We ran r2SCAN on Sc<sub>3</sub>Pt<sub>4</sub>Zn<sub>4</sub> (Immm) and found that its real permittivity ε′ at 633 nm is -8.0 and its imaginary permittivity ε″ at 633 nm is 20.

When NbCrMn<sub>4</sub> (F-43m) is calculated with r2SCAN, the real permittivity ε′ at 633 nm is 0.68 and the imaginary permittivity ε″ at 633 nm is 26.

When Sc<sub>3</sub>NbCo<sub>4</sub> (I4/mmm) is calculated with r2SCAN, the real permittivity ε′ at 633 nm is 11 and the imaginary permittivity ε″ at 633 nm is 19.

When Y<sub>2</sub>RhPt (P4/mmm) is calculated with r2SCAN, the real permittivity ε′ at 633 nm is -5.9 and the imaginary permittivity ε″ at 633 nm is 10.

We ran r2SCAN on TiAuGa (P63/mmc) and found that its real permittivity ε′ at 633 nm is 6.7 and its imaginary permittivity ε″ at 633 nm is 22.

We ran r2SCAN on ScZr<sub>2</sub>P<sub>2</sub> (P4/mbm) and found that its real permittivity ε′ at 633 nm is 5.5 and its imaginary permittivity ε″ at 633 nm is 17.

When Pd<sub>8</sub>ZnP<sub>2</sub> (C2/m) is calculated with r2SCAN, the real permittivity ε′ at 633 nm is -4.0 and the imaginary permittivity ε″ at 633 nm is 17.

When Ti<sub>2</sub>PtCu (I4/mmm) is calculated with r2SCAN, the real permittivity ε′ at 633 nm is -6.0 and the imaginary permittivity ε″ at 633 nm is 15.

We ran r2SCAN on Pd<sub>3</sub>ZnAl<sub>2</sub> (P4/mmm) and found that its real permittivity ε′ at 633 nm is -9.3 and its imaginary permittivity ε″ at 633 nm is 3.1.

We ran r2SCAN on Ti<sub>2</sub>MoCo (P4/mmm) and found that its real permittivity ε′ at 633 nm is 4.1 and its imaginary permittivity ε″ at 633 nm is 30.

We ran r²SCAN+rVV10 on NiVTe (P-3m1) and found that its real permittivity ε′ at 633 nm is 11 and its imaginary permittivity ε″ at 633 nm is 18.

When Ba<sub>2</sub>Ag<sub>5</sub>Ga<sub>3</sub> (P-4m2) is calculated with r2SCAN, the real permittivity ε′ at 633 nm is -14 and the imaginary permittivity ε″ at 633 nm is 17.

We ran r2SCAN on CrHfN (P4/nmm) and found that its real permittivity ε′ at 633 nm is 7.1 and its imaginary permittivity ε″ at 633 nm is 18.

When LaMg<sub>3</sub>Ni<sub>2</sub> (C2/m) is calculated with r2SCAN, the real permittivity ε′ at 633 nm is -6.8 and the imaginary permittivity ε″ at 633 nm is 20.

When Ca<sub>2</sub>Rh<sub>2</sub>Sn<sub>3</sub> (C2/m) is calculated with r2SCAN, the real permittivity ε′ at 633 nm is 2.2 and the imaginary permittivity ε″ at 633 nm is 14.

When Ta<sub>4</sub>Mo<sub>3</sub>Cr (P4/mmm) is calculated with r2SCAN, the real permittivity ε′ at 633 nm is -0.58 and the imaginary permittivity ε″ at 633 nm is 18.